DFT results

At the PBE+D3(BJ) level, a 2D form of WSSe (two layers, turned 180°, S over W) shows a theoretical lowest direct band-gap energy E_dir of 1.197 eV.
According to PBE+D3(BJ), a 2D form of CaCl2 (calcium chloride) has a theoretical lowest direct band-gap energy E_dir of 6.031 eV.
According to HSE06@PBE, a 2D form of Bi2SeTe2 has a theoretical lowest direct band-gap energy E_dir of 1.711 eV.
At the HSE03 level, a 2D form of CdCl2 (cadmium chloride) (two layers, parallel, Cl over a deeper Cl) shows a theoretical lowest direct band-gap energy E_dir of 4.924 eV.